At the PET-OMAD-S (machine-learned potential) level, Ba₄Te₃Se (Im3̄m, cubic) shows a Voigt–Reuss–Hill shear modulus of 17.13 GPa, an isotropic Young's modulus in the Voigt–Reuss–Hill (VRH) scheme of 44.22 GPa, an ω_max(Γ) of the simulation cell of 106.6 1/cm, a ν_VRH of 0.291, a longitudinal sound speed in the polycrystalline material of 3.111 km/s and an isotropic aggregate VS of 1.690 km/s.
At the PET-MAD-S 1.6 (machine-learned potential) level, Ir5Rh3 (P4/mmm) shows a Voigt–Reuss–Hill shear modulus of 181.2 GPa, an isotropic Young's modulus in the Voigt–Reuss–Hill (VRH) scheme of 446.0 GPa, an elastic stiffness c11 of 538.0 GPa, an elastic stiffness c12 of 117.6 GPa, an elastic stiffness c13 of 178.4 GPa and an elastic stiffness c33 of 461.4 GPa.
According to PBEsol, LaPTe (Pnma, orthorhombic) has a Voigt–Reuss–Hill shear modulus of 34.89 GPa, an isotropic Young's modulus in the Voigt–Reuss–Hill (VRH) scheme of 89.02 GPa, a ν_VRH of 0.276, a longitudinal sound speed in the polycrystalline material of 4.238 km/s, an isotropic aggregate VS of 2.358 km/s and a Debye temperature ΘD from the average sound velocity of 263.1 K.
According to PET-OMat-S (machine-learned potential), InBiTe2 (R-3m) has a Voigt–Reuss–Hill shear modulus of 13.93 GPa, an isotropic Young's modulus in the Voigt–Reuss–Hill (VRH) scheme of 35.20 GPa, an elastic stiffness c11 of 44.80 GPa, an elastic stiffness c12 of 10.49 GPa, an elastic stiffness c13 of 19.88 GPa and an elastic stiffness c33 of 32.82 GPa.
According to MACE-MPA-0 (machine-learned potential), BiCaSbO₆ (P312, trigonal) has a Voigt–Reuss–Hill shear modulus of 43.70 GPa, an isotropic Young's modulus in the Voigt–Reuss–Hill (VRH) scheme of 113.1 GPa, an ω_max(Γ) of the simulation cell of 601.3 1/cm, an enthalpy of mixing ΔH_mix from the P3̄1m end members CaBi₂O₆ and CaSb₂O₆ of 7.219 meV per atom, a ν_VRH of 0.294 and a longitudinal sound speed in the polycrystalline material of 5.042 km/s.
At the SevenNet-l3i5 (machine-learned potential) level, V4Cr3Ru (Pmmm) shows a Voigt–Reuss–Hill shear modulus of 60.07 GPa, an isotropic Young's modulus in the Voigt–Reuss–Hill (VRH) scheme of 166.0 GPa, a ν_VRH of 0.382, a longitudinal sound speed in the polycrystalline material of 6.479 km/s, an isotropic aggregate VS of 2.831 km/s and a Debye temperature ΘD from the average sound velocity of 407.3 K.
According to MACE-MPA-0 (machine-learned potential), Al₂CuTi₃ (P2/m, monoclinic) has a Voigt–Reuss–Hill shear modulus of 55.91 GPa, an isotropic Young's modulus in the Voigt–Reuss–Hill (VRH) scheme of 144.7 GPa, a ν_VRH of 0.294, a longitudinal sound speed in the polycrystalline material of 6.424 km/s, an isotropic aggregate VS of 3.470 km/s and a Debye temperature ΘD from the average sound velocity of 461.9 K.
According to PET-OMat-S+D3(BJ) (machine-learned potential), SrYCuSeTe2 (Cmcm) has a Voigt–Reuss–Hill shear modulus of 31.09 GPa, an isotropic Young's modulus in the Voigt–Reuss–Hill (VRH) scheme of 77.24 GPa, a ν_VRH of 0.242, a longitudinal sound speed in the polycrystalline material of 3.892 km/s, an isotropic aggregate VS of 2.271 km/s and a Debye temperature ΘD from the average sound velocity of 252.0 K.
At the rigid-ion Morse (force field) level, Zr₂SiGeO₈ (I4̄m2, tetragonal) shows a Voigt–Reuss–Hill shear modulus of 97.81 GPa, an isotropic Young's modulus in the Voigt–Reuss–Hill (VRH) scheme of 258.9 GPa, an elastic stiffness c11 of 477.9 GPa, an elastic stiffness c12 of 136.8 GPa, an elastic stiffness c13 of 135.3 GPa and an elastic stiffness c33 of 429.2 GPa.
According to PET-MAD-S 1.6 (machine-learned potential), W₃Ta₂C₅ (P6̄m2, hexagonal) has a Voigt–Reuss–Hill shear modulus of 199.7 GPa, an isotropic Young's modulus in the Voigt–Reuss–Hill (VRH) scheme of 487.5 GPa, an elastic stiffness c11 of 571.5 GPa, an elastic stiffness c12 of 144.3 GPa, an elastic stiffness c13 of 146.4 GPa and an elastic stiffness c33 of 599.0 GPa.
At the MACE-MPA-0 (machine-learned potential) level, Ag₃PO₃ (R3c, rhombohedral) shows a Voigt–Reuss–Hill shear modulus of 14.80 GPa, an isotropic Young's modulus in the Voigt–Reuss–Hill (VRH) scheme of 41.57 GPa, an elastic stiffness c11 of 91.82 GPa, an elastic stiffness c12 of 54.93 GPa, an elastic stiffness c13 of 55.64 GPa and an elastic stiffness c33 of 151.2 GPa.
According to EAM (force field), Pt₂Mo₂TiTa₃ (I4mm, tetragonal) has a Voigt–Reuss–Hill shear modulus of 62.34 GPa, an isotropic Young's modulus in the Voigt–Reuss–Hill (VRH) scheme of 169.0 GPa, an ω_max(Γ) of the simulation cell of 246.0 1/cm, a ν_VRH of 0.356, a longitudinal sound speed in the polycrystalline material of 4.398 km/s and an isotropic aggregate VS of 2.082 km/s.
According to PET-OMAD-S (machine-learned potential), AlHf₄P (P4/mcc, tetragonal) has a Voigt–Reuss–Hill shear modulus of 67.46 GPa, an isotropic Young's modulus in the Voigt–Reuss–Hill (VRH) scheme of 169.8 GPa, an elastic stiffness c11 of 195.1 GPa, an elastic stiffness c12 of 78.92 GPa, an elastic stiffness c13 of 82.82 GPa and an elastic stiffness c33 of 174.6 GPa.
At the PBEsol level, PtKO₆I (P312, trigonal) shows a Voigt–Reuss–Hill shear modulus of 26.98 GPa, an isotropic Young's modulus in the Voigt–Reuss–Hill (VRH) scheme of 69.88 GPa, an elastic stiffness c11 of 172.8 GPa, an elastic stiffness c12 of 87.58 GPa and an elastic stiffness c13 of 20.51 GPa.
According to PET-OMat-S (machine-learned potential), NiCu2Zn3 (P-3m1) has a Voigt–Reuss–Hill shear modulus of 31.46 GPa, an isotropic Young's modulus in the Voigt–Reuss–Hill (VRH) scheme of 86.97 GPa, an elastic stiffness c11 of 208.7 GPa, an elastic stiffness c12 of 93.78 GPa, an elastic stiffness c13 of 67.38 GPa and an elastic stiffness c33 of 232.5 GPa.
According to SevenNet-l3i5 (machine-learned potential), Li2YO6I (R-3) has a Voigt–Reuss–Hill shear modulus of 60.53 GPa, an isotropic Young's modulus in the Voigt–Reuss–Hill (VRH) scheme of 153.4 GPa, an elastic stiffness c11 of 195.2 GPa, an elastic stiffness c12 of 58.00 GPa, an elastic stiffness c13 of 75.45 GPa and an elastic stiffness c33 of 178.2 GPa.
At the SevenNet-l3i5 (machine-learned potential) level, PdNiCu2 (R-3m) shows a Voigt–Reuss–Hill shear modulus of 53.25 GPa, an isotropic Young's modulus in the Voigt–Reuss–Hill (VRH) scheme of 145.6 GPa, an elastic stiffness c11 of 281.3 GPa, an elastic stiffness c12 of 142.1 GPa, an elastic stiffness c13 of 133.7 GPa and an elastic stiffness c33 of 266.6 GPa.
At the PBEsol level, Mg₂BaP₂O₈ (P3̄, trigonal) shows a Voigt–Reuss–Hill shear modulus of 23.90 GPa, an isotropic Young's modulus in the Voigt–Reuss–Hill (VRH) scheme of 64.58 GPa, an elastic stiffness c11 of 110.5 GPa, an elastic stiffness c12 of 57.59 GPa and an elastic stiffness c13 of 53.53 GPa.
According to SevenNet-l3i5 (machine-learned potential), PbLi₂K₂O₄ (C2/m, monoclinic) has a Voigt–Reuss–Hill shear modulus of 23.65 GPa, an isotropic Young's modulus in the Voigt–Reuss–Hill (VRH) scheme of 62.14 GPa, a ν_VRH of 0.314, a longitudinal sound speed in the polycrystalline material of 4.298 km/s, an isotropic aggregate VS of 2.238 km/s and a Debye temperature ΘD from the average sound velocity of 307.9 K.
At the MACE-MPA-0 (machine-learned potential) level, AgAu₃Sr₂ (Cm, monoclinic) shows a Voigt–Reuss–Hill shear modulus of 16.45 GPa, an isotropic Young's modulus in the Voigt–Reuss–Hill (VRH) scheme of 43.72 GPa, a ν_VRH of 0.329, a longitudinal sound speed in the polycrystalline material of 2.619 km/s, an isotropic aggregate VS of 1.321 km/s and a Debye temperature ΘD from the average sound velocity of 149.5 K.
At the PET-OMat-S (machine-learned potential) level, MoCo3Ge4 (R3) shows a Voigt–Reuss–Hill shear modulus of 64.50 GPa, an isotropic Young's modulus in the Voigt–Reuss–Hill (VRH) scheme of 169.4 GPa, an elastic stiffness c11 of 232.9 GPa, an elastic stiffness c12 of 100.0 GPa, an elastic stiffness c13 of 116.4 GPa and an elastic stiffness c33 of 231.3 GPa.
At the PET-OMat-S (machine-learned potential) level, Pb3Si3C4Ge2 (Cm) shows a Voigt–Reuss–Hill shear modulus of 28.14 GPa, an isotropic Young's modulus in the Voigt–Reuss–Hill (VRH) scheme of 74.98 GPa, an ω_max(Γ) of the simulation cell of 851.2 1/cm, a ν_VRH of 0.332, a longitudinal sound speed in the polycrystalline material of 4.037 km/s and an isotropic aggregate VS of 2.023 km/s.
At the CHGNet 0.3.0 (machine-learned potential) level, TiWO4 (Pnc2) shows a Voigt–Reuss–Hill shear modulus of 38.87 GPa, an isotropic Young's modulus in the Voigt–Reuss–Hill (VRH) scheme of 106.4 GPa, an ω_max(Γ) of the simulation cell of 580.6 1/cm, a ν_VRH of 0.368, a longitudinal sound speed in the polycrystalline material of 5.120 km/s and an isotropic aggregate VS of 2.337 km/s.
According to SevenNet-l3i5 (machine-learned potential), HfTiNi2GaBi (Fdd2) has a Voigt–Reuss–Hill shear modulus of 29.75 GPa, an isotropic Young's modulus in the Voigt–Reuss–Hill (VRH) scheme of 82.20 GPa, an ω_max(Γ) of the simulation cell of 251.5 1/cm, an enthalpy of mixing ΔH_mix from the I4̄2d end members Hf₂Ni₂GaBi and Ti₂Ni₂GaBi of 12.53 meV per atom, a ν_VRH of 0.381 and a longitudinal sound speed in the polycrystalline material of 4.050 km/s.
According to EAM (force field), WPd2Ag (P4/mmm) has a Voigt–Reuss–Hill shear modulus of 32.98 GPa, an isotropic Young's modulus in the Voigt–Reuss–Hill (VRH) scheme of 91.09 GPa, an elastic stiffness c11 of 204.4 GPa, an elastic stiffness c12 of 74.34 GPa, an elastic stiffness c13 of 109.3 GPa and an elastic stiffness c33 of 153.2 GPa.
According to MACE-MPA-0 (machine-learned potential), Ni₂Co₂RuSi₁₀ (I4/mmm, tetragonal) has a Voigt–Reuss–Hill shear modulus of 50.45 GPa, an isotropic Young's modulus in the Voigt–Reuss–Hill (VRH) scheme of 138.6 GPa, an elastic stiffness c11 of 251.2 GPa, an elastic stiffness c12 of 117.8 GPa, an elastic stiffness c13 of 168.8 GPa and an elastic stiffness c33 of 230.9 GPa.
At the PET-OMAD-S (machine-learned potential) level, Sn₃P₂Se₆ (P3̄, trigonal) shows a Voigt–Reuss–Hill shear modulus of 11.16 GPa, an isotropic Young's modulus in the Voigt–Reuss–Hill (VRH) scheme of 30.41 GPa, an elastic stiffness c11 of 49.37 GPa, an elastic stiffness c12 of 35.39 GPa, an elastic stiffness c13 of 24.46 GPa and an elastic stiffness c33 of 64.05 GPa.
According to PET-OMAD-S (machine-learned potential), In₃BiS₆ (P2₁/m, monoclinic) has a Voigt–Reuss–Hill shear modulus of 18.83 GPa, an isotropic Young's modulus in the Voigt–Reuss–Hill (VRH) scheme of 46.94 GPa, a ν_VRH of 0.246, a longitudinal sound speed in the polycrystalline material of 3.218 km/s, an isotropic aggregate VS of 1.867 km/s and a Debye temperature ΘD from the average sound velocity of 217.2 K.
At the PET-OMat-S (machine-learned potential) level, Mg4Ce2PtCu (Amm2) shows a Voigt–Reuss–Hill shear modulus of 28.51 GPa, an isotropic Young's modulus in the Voigt–Reuss–Hill (VRH) scheme of 74.38 GPa, an ω_max(Γ) of the simulation cell of 257.7 1/cm, a ν_VRH of 0.304, a longitudinal sound speed in the polycrystalline material of 4.165 km/s and an isotropic aggregate VS of 2.208 km/s.
According to rVV10, SnPb3Se4 (C2/m) has a Voigt–Reuss–Hill shear modulus of 13.67 GPa, an isotropic Young's modulus in the Voigt–Reuss–Hill (VRH) scheme of 35.03 GPa and a ν_VRH of 0.281.
At the PET-OMat-S (machine-learned potential) level, ZrGe3 (Cmcm) shows a Voigt–Reuss–Hill shear modulus of 50.49 GPa, an isotropic Young's modulus in the Voigt–Reuss–Hill (VRH) scheme of 128.5 GPa, a ν_VRH of 0.273, a longitudinal sound speed in the polycrystalline material of 4.864 km/s, an isotropic aggregate VS of 2.718 km/s and a Debye temperature ΘD from the average sound velocity of 338.9 K.
According to SevenNet-l3i5 (machine-learned potential), NbHf₂Sc₃N₆ (C2/m, monoclinic) has a Voigt–Reuss–Hill shear modulus of 132.6 GPa, an isotropic Young's modulus in the Voigt–Reuss–Hill (VRH) scheme of 336.1 GPa, a ν_VRH of 0.268, a longitudinal sound speed in the polycrystalline material of 7.178 km/s, an isotropic aggregate VS of 4.044 km/s and a Debye temperature ΘD from the average sound velocity of 594.9 K.